LDA (VWN) run on BSe (R-3m, #166) finished: computed smallest direct gap = 2.906 eV
r²SCAN-L run on A15 Nb3Pt (Pm-3n, #223) finished: near-Fermi-level density of states (DOS, window half-width ≈ 0.2 eV) = 1.329 states/eV per atom
DFT (r2SCAN) run on potassium lithium manganese chloride (KLiMnCl6) (P312, #149) finished: magnetic moment = 0.33 μ_B/atom
DFT-PBEsol run on Y4P3Bi (Pm-3m, #221) finished: 589 nm reflectivity = 37.59 %, refractive index at a wavelength of 589 nm = 3.145, extinction coefficient k at 589 nm = 1.724, refractive index at a wavelength of 193 nm = 1.586, extinction coefficient k at 193 nm = 2.160
hybrid DFT (HSE06) run on Mn2Ru4SiGe (P4/mmm, #123) finished: polycrystalline transverse sound velocity = 3.761 km s⁻¹, θD from the mean sound velocity = 528.5 K
MACE-MPA-0 (machine-learned potential) run on cesium indium chloride (CsInCl3) (Pm-3m, #221) finished: ΔHf = -1.54 eV atom⁻¹
DFT (r2SCAN) run on CeSF (P4/nmm, #129), ε_biax = -0.75% in the (001) plane finished: magnetic moment = 0.33 μ_B/atom
TM run on Sr4Ir4Ga2SiGe (I4mm), +2.4% uniaxial strain along [100], other dimensions held finished: near-Fermi-level density of states (DOS, window half-width ≈ 0.4 eV) = 0.495 states/eV per atom
DFT (r2SCAN) run on Cd6S5Te (C2, #5) finished: computed smallest direct gap = 1.293 eV
DFT-PBEsol run on tantalum osmium silver oxide (TaOsAgO6) (P312, #149), ε_biax = +1% in the (0001) plane finished: magnetic moment = 0.20 μ_B/atom
TASK run on orthorhombic KNbO3 finished: electron band mass = 0.57 m₀
DFT (r2SCAN) run on Mo2Ir3Co3 intermetallic (Pm, #6), uniaxial [100] strain of +0.5% finished: volume = 13.2 Å³ per atom
HISS run on Na2VS2F (C2/m), +1.12% shear strain between [010] and [100] finished: magnetic moment = 0.00 μ_B/atom
hybrid DFT (HSE06) run on calcium lead telluride (CaPb2Te3) (Immm, #71), uniaxial [010] strain of +0.5% finished: computed smallest direct gap = 1.907 eV
DFT (r2SCAN) run on Cu3Co5 intermetallic (Pmm2, #25), in the Rh3Co5 lattice finished: computed Eg = 0.00 eV
DFT (r2SCAN) run on V4Mo intermetallic (R-3m, #166) finished: cell length a = 4.255 Å, unit cell dimension c = 13.10 Å, ρ_calc = 7.269 g/cm3, average nearest-neighbour interatomic distance = 2.580 Å